r2SCAN+U run on FeCO3 in C2/c, monoclinic, at 600 K finished: frequency below which heat is carried in 100 nm grains (50%) = 117 cm-1, frequency below which heat is carried in 100 nm grains (90%) = 263 cm-1